Simulation summary

| compound | symmetry | system | method | result |
|---|---|---|---|---|
| Ga₂TeS₂ | I4₁md, No. 109 | free carriers (electrons) | HSE06 with spin–orbit coupling | absolute Seebeck coefficient S(T = 300 K) at doping level N = 1e+18 cm⁻³ -505 μV/K; absolute Seebeck coefficient S(T = 300 K) at doping level N = 1e+19 cm⁻³ -310 μV/K; absolute Seebeck coefficient S(T = 300 K) at doping level N = 1e+20 cm⁻³ -140 μV/K; absolute Seebeck coefficient S(T = 300 K) at doping level N = 1e+21 cm⁻³ -47 μV/K |
| CuZn₂IrO₆ | P2₁/c, No. 14 | Ir-193 Mossbauer data | r²SCAN | quadrupole splitting ΔEQ of Ir 3.41 mm/s; Vzz(Ir) 21.3 ×10²¹ V/m²; ηQ(Ir) 0.47 |
| Pt₃GaO₈ | R-3m, No. 166 | - | HSE06 | calculated band gap 0.2 eV |
| CuAu-I-type MnPt(001) grown on monoclinic TiO(20-1) | - | - | r2SCAN+rVV10 | interfacial work of separation 3.62 J m-2; closest atomic contact across the interface 2.38 Å; contact potential difference Φ(MnPt) − Φ(TiO) 2.43 eV |